crystal & space group & system & functional & electron affinity (EA) [eV] \\
\hline
Ag2PdO2 & C2/m & (110) surface, 5.6 Å film & PBEsol & 5.50 \\
Cu2CoBr4 & I-42m & (101) surface, 9.9 Å film & HSE06 & 3.73 \\
SrPdTe & #109 & (110) face, 9.4 Å film & r2SCAN & 3.03 \\
Au$_5$BiS$_4$ & #2 & (100) face, 12.1 Å film & r2SCAN & 4.67 \\